DFT results

aqueous species SiH2F–SiH3, reactant state, dash marks the bond to be attacked
functional: ωB97M-V/SMD//B3LYP-D4
Si(central)–Si(leaving) Wiberg index: 0.98
IAO atomic charge at the Si centre: 0.93 e
charge of the departing Si atom in the intrinsic atomic orbital basis: 0.37 e
HOMO level: -10.294 eV
ε_LUMO (orbital may be diffuse): 0.876 eV

first transition state in the aqueous oxidation of the Si-Si bond of Si(SiH3)2(OH)-SiH3 (a cluster model of silicon) by H2O2, 3 further explicit waters, etchant at 1 mol/L, multistep oxidation; at this point: Si-O forms and H transfer
functional: ωB97M-V/SMD//B3LYP-D4
Si(central)–Si(leaving) Wiberg index: 0.82
IAO atomic charge at the Si centre: 0.64 e
charge of the departing Si atom in the intrinsic atomic orbital basis: 0.20 e
Wiberg bond order of the Si–O bond being formed: 0.32

second transition state in the aqueous oxidation of the Si-Si bond of SiH(OSiH3)2-SiH3 (a cluster model of silicon's native oxide) by HO2⁻, 3 further explicit waters, etchant at 1 mol/L, multistep oxidation; at this point: Si-O forms, Si-Si breaks and O-O breaks
functional: ωB97M-V/SMD//B3LYP-D4
Si(central)–Si(leaving) Wiberg index: 0.64
IAO atomic charge at the Si centre: 1.34 e
charge of the departing Si atom in the intrinsic atomic orbital basis: 0.30 e

first intermediate in the aqueous cleavage of the Si-Si bond of SiH(SiH3)(OH)-SiH3 (a cluster model of silicon) by F⁻, 3 further explicit waters, etchant at 1 mol/L, associative path; at this point: adduct
functional: ωB97M-V/SMD//B3LYP-D4
Si(central)–Si(leaving) Wiberg index: 0.94
IAO atomic charge at the Si centre: 0.74 e
charge of the departing Si atom in the intrinsic atomic orbital basis: 0.32 e
Si-F WBO (newly formed bond): 0.31

intermediate in the aqueous oxidation of the Si-Si bond of Si(OH)3-SiH3 (a cluster model of silicon) by H2O2, 1 further explicit water, etchant at 1 mol/L, multistep oxidation; at this point: adduct
functional: ωB97M-V/SMD//B3LYP-D4
Si(central)–Si(leaving) Wiberg index: 0.87
IAO atomic charge at the Si centre: 1.51 e
charge of the departing Si atom in the intrinsic atomic orbital basis: 0.30 e

second transition state in the aqueous cleavage of the Si-Si bond of Si(OSiH3)3-SiH3 (a cluster model of silicon under its native oxide) by F⁻, 3 further explicit waters, etchant at 1 mol/L, associative path; at this point: Si-Si breaks
functional: ωB97M-V/SMD//B3LYP-D4
Si(central)–Si(leaving) Wiberg index: 0.24
IAO atomic charge at the Si centre: 1.88 e
charge of the departing Si atom in the intrinsic atomic orbital basis: -0.22 e

first intermediate in the aqueous cleavage of the Si-Si bond of Si(OH)3-SiH3 (a cluster model of silicon) by OH⁻, 1 further explicit water, etchant at 1 mol/L, associative path; at this point: adduct
functional: ωB97M-V/SMD//B3LYP-D4
Si(central)–Si(leaving) Wiberg index: 0.83
IAO atomic charge at the Si centre: 1.55 e
charge of the departing Si atom in the intrinsic atomic orbital basis: 0.21 e

first intermediate in the aqueous cleavage of the Si-Si bond of SiH(NH2)2-SiH3 (a cluster model of silicon-rich nitride) by HF2⁻, 3 further explicit waters, etchant at 1 mol/L, associative path; at this point: adduct
functional: ωB97M-V/SMD//B3LYP-D4
Si(central)–Si(leaving) Wiberg index: 0.91
IAO atomic charge at the Si centre: 1.19 e
charge of the departing Si atom in the intrinsic atomic orbital basis: 0.29 e
Si-F WBO (newly formed bond): 0.45

second transition state in the aqueous cleavage of the Si-Si bond of Si(SiH3)(SnH3)(OH)-SiH3 (a cluster model of SiGeSn) by OH⁻, 3 further explicit waters, etchant at 1 mol/L, associative path; at this point: Si-Si breaks
functional: ωB97M-V/SMD//B3LYP-D4
Si(central)–Si(leaving) Wiberg index: 0.34
IAO atomic charge at the Si centre: 0.93 e
charge of the departing Si atom in the intrinsic atomic orbital basis: -0.15 e

intermediate in the aqueous cleavage of the Si-Si bond of SiH3-SiH3 (a cluster model of silicon) by HF2⁻ with NH4⁺, 3 further explicit waters, etchant at 1 mol/L, its parts already together, associative path; at this point: adduct
functional: ωB97M-V/SMD//B3LYP-D4
Si(central)–Si(leaving) Wiberg index: 0.86
IAO atomic charge at the Si centre: 0.63 e
charge of the departing Si atom in the intrinsic atomic orbital basis: 0.22 e
Si-F WBO (newly formed bond): 0.27

the first transition state in the aqueous cleavage of the Si-Si bond of Si(OH)3-SiH3 (a cluster model of silicon) by HF2⁻ with NH4⁺, 3 further explicit waters, etchant at 1 mol/L, its parts already together, associative path; at this point: Si-F forms
functional: ωB97M-V/SMD//B3LYP-D4
Si(central)–Si(leaving) Wiberg index: 0.90
IAO atomic charge at the Si centre: 1.52 e
charge of the departing Si atom in the intrinsic atomic orbital basis: 0.31 e
Wiberg bond order of the Si–F bond being formed: 0.21

the transition state in the aqueous oxidation of the Si-Si bond of SiH(SiH3)2-SiH3 (a cluster model of silicon) by peracetic acid with HF, 3 further explicit waters, etchant at 1 mol/L, its parts already together, one-step oxidation; at this point: 2 Si-O bonds form, Si-Si breaks, O-O breaks and 2 H transfers
functional: ωB97M-V/SMD//B3LYP-D4
Si(central)–Si(leaving) Wiberg index: 0.76
IAO atomic charge at the Si centre: -0.01 e
charge of the departing Si atom in the intrinsic atomic orbital basis: 0.61 e
Wiberg bond order of the Si–O bond being formed: 0.14

second transition state in the aqueous oxidation of the Si-Si bond of Si(OH)-Si at a corner of a ten-atom cage cut from silicon and capped with H, as on a (111) face (a cluster model of silicon) by HO2⁻, 3 further explicit waters, etchant at 1 mol/L, multistep oxidation; at this point: Si-O forms, Si-Si breaks, O-O breaks and H transfer
functional: ωB97M-V/SMD//B3LYP-D4
Si(central)–Si(leaving) Wiberg index: 0.60
IAO atomic charge at the Si centre: 0.85 e
charge of the departing Si atom in the intrinsic atomic orbital basis: 0.10 e

second transition state in the aqueous cleavage of the Si-Si bond of SiF-Si at a corner of a ten-atom cage cut from silicon and capped with H, as on a (111) face (a cluster model of silicon) by water, 3 further explicit waters, in pure water, associative path; at this point: Si-Si breaks and 2 H transfers
functional: ωB97M-V/SMD//B3LYP-D4
Si(central)–Si(leaving) Wiberg index: 0.10
IAO atomic charge at the Si centre: 1.08 e
charge of the departing Si atom in the intrinsic atomic orbital basis: -0.35 e

the second transition state in the aqueous cleavage of the Si-Si bond of Si(OH)2-Si on an edge of a ten-atom cage cut from silicon and capped with H, as on a (100) face (a cluster model of silicon) by HF2⁻, 3 further explicit waters, etchant at 1 mol/L, associative path; at this point: Si-Si breaks
functional: ωB97M-V/SMD//B3LYP-D4
Si(central)–Si(leaving) Wiberg index: 0.35
IAO atomic charge at the Si centre: 1.45 e
charge of the departing Si atom in the intrinsic atomic orbital basis: -0.36 e

first transition state in the aqueous cleavage of the Si-Si bond of Si(OSiH3)(SiH3)2-SiH3 (a cluster model of silicon under its native oxide) by HF2⁻, 3 further explicit waters, etchant at 1 mol/L, direct path with no adduct; at this point: Si-F forms, Si-Si breaks and H transfer
functional: ωB97M-V/SMD//B3LYP-D4
Si(central)–Si(leaving) Wiberg index: 0.28
IAO atomic charge at the Si centre: 1.04 e
charge of the departing Si atom in the intrinsic atomic orbital basis: -0.12 e
Wiberg bond order of the Si–F bond being formed: 0.54

second transition state in the aqueous cleavage of the Si-Si bond of SiF2-Si on an edge of a ten-atom cage cut from silicon and capped with H, as on a (100) face (a cluster model of silicon) by F⁻, 3 further explicit waters, etchant at 1 mol/L, associative path; at this point: Si-O forms and Si-Si breaks
functional: ωB97M-V/SMD//B3LYP-D4
Si(central)–Si(leaving) Wiberg index: 0.06
IAO atomic charge at the Si centre: 1.65 e
charge of the departing Si atom in the intrinsic atomic orbital basis: -0.41 e
Wiberg bond order of the Si–O bond being formed: 0.23

second transition state in the aqueous cleavage of the Si-Si bond of Si(OH)2F-SiH3 (a cluster model of silicon) by F⁻, 3 further explicit waters, etchant at 1 mol/L, associative path; at this point: Si-Si breaks
functional: ωB97M-V/SMD//B3LYP-D4
Si(central)–Si(leaving) Wiberg index: 0.21
IAO atomic charge at the Si centre: 1.97 e
charge of the departing Si atom in the intrinsic atomic orbital basis: -0.26 e

first intermediate in the aqueous oxidation of the Si-Si bond of SiF-Si at a corner of a ten-atom cage cut from silicon and capped with H, as on a (111) face (a cluster model of silicon) by HO2⁻, 3 further explicit waters, etchant at 1 mol/L, multistep oxidation; at this point: adduct
functional: ωB97M-V/SMD//B3LYP-D4
Si(central)–Si(leaving) Wiberg index: 0.91
IAO atomic charge at the Si centre: 0.80 e
charge of the departing Si atom in the intrinsic atomic orbital basis: 0.15 e
Si-O WBO (newly formed bond): 0.66

first intermediate in the aqueous cleavage of the Si-Si bond of SiH3-SiH3 (a cluster model of silicon) by water (helped by ethylenediamine), 3 further explicit waters, etchant at 1 mol/L, associative path; at this point: adduct
functional: ωB97M-V/SMD//B3LYP-D4
Si(central)–Si(leaving) Wiberg index: 0.96
IAO atomic charge at the Si centre: 0.56 e
charge of the departing Si atom in the intrinsic atomic orbital basis: 0.30 e
Si-O WBO (newly formed bond): 0.36

first intermediate in the aqueous cleavage of the Si-Si bond of SiH2(OH)-SiH2SiH3 (a cluster model of silicon) by F⁻, 3 further explicit waters, etchant at 1 mol/L, associative path; at this point: adduct
functional: ωB97M-V/SMD//B3LYP-D4
Si(central)–Si(leaving) Wiberg index: 0.92
IAO atomic charge at the Si centre: 0.95 e
charge of the departing Si atom in the intrinsic atomic orbital basis: 0.12 e
Si-F WBO (newly formed bond): 0.40

the second transition state in the aqueous cleavage of the Si-Si bond of SiH2(OH)-SiH2F (a cluster model of silicon) by water, 3 further explicit waters, in pure water, associative path; at this point: Si-Si breaks and 2 H transfers
functional: ωB97M-V/SMD//B3LYP-D4
Si(central)–Si(leaving) Wiberg index: 0.31
IAO atomic charge at the Si centre: 1.26 e
charge of the departing Si atom in the intrinsic atomic orbital basis: 0.30 e

the first transition state in the aqueous cleavage of the Si-Si bond of SiH2(OH)-SiH2SiH3 (a cluster model of silicon) by F⁻, 3 further explicit waters, etchant at 1 mol/L, associative path; at this point: Si-F forms
functional: ωB97M-V/SMD//B3LYP-D4
Si(central)–Si(leaving) Wiberg index: 0.94
IAO atomic charge at the Si centre: 0.90 e
charge of the departing Si atom in the intrinsic atomic orbital basis: 0.15 e
Wiberg bond order of the Si–F bond being formed: 0.13

first intermediate in the aqueous cleavage of the Si-Si bond of Si(OH)2F-SiH3 (a cluster model of silicon) by OH⁻, 3 further explicit waters, etchant at 1 mol/L, associative path; at this point: adduct
functional: ωB97M-V/SMD//B3LYP-D4
Si(central)–Si(leaving) Wiberg index: 0.86
IAO atomic charge at the Si centre: 1.57 e
charge of the departing Si atom in the intrinsic atomic orbital basis: 0.24 e